HSE12s predicts that Pt₃Rh in Pmmm has a mean density of states in a window of roughly ±0.2 eV centred on EF of 1.301 states/eV per atom and an average band velocity magnitude at EF of 3.697 10⁵ m/s.
DFT (PBEsol) gives BaLuP₂Pd₂ in P-3m1 (at the lattice parameters of BaLaPd₂P₂) a mean density of states in a window of roughly ±0.2 eV centred on EF of 0.233 states/eV per atom, a Drude plasma energy ħω_p averaged over directions of 3.665 eV, a basal-plane Drude plasma energy ħω_p of 4.477 eV, an ωp ∥ c of 0.468 eV, a product of resistivity and electron mean free path, averaged over directions of 26.64 10⁻¹⁶ Ω m² and a resistivity–mean free path product in the basal plane of 17.86 10⁻¹⁶ Ω m².
LDA (VWN) gives Cr₃Hf₂Mn in R-3m (+1.2% strain applied along the [11-20] axis) a mean density of states in a window of roughly ±0.2 eV centred on EF of 0.723 states/eV per atom.
r2SCAN meta-GGA predicts that Mo2CSi in Imm2 (remark: doubtful: the cells may differ in a second way, such as a distortion that only some of them made, so their differences needn't come from the stated change) has a mean density of states in a window of roughly ±0.2 eV centred on EF of 0.523 states/eV per atom, an average band velocity magnitude at EF of 4.086 10⁵ m/s, a Drude plasma energy ħω_p averaged over directions of 4.664 eV and a product of resistivity and electron mean free path, averaged over directions of 10.65 10⁻¹⁶ Ω m².